An ordered monolayer of the alkyne C20H38 (Ge-H* + R-C≡CH → Ge-CH=CHR*, R = octadecyl) on Ge(111):H (1 H per topmost Ge) (3.61 molecules per nm², 1 per cell) was studied in rev-vdW-DF2, where its number of gauche defects in the tails equals 0 per cell, its average number of bonds to the surface equals 1 per molecule and its C(molecule)–Ge(surface) bond length equals 1.96 Å.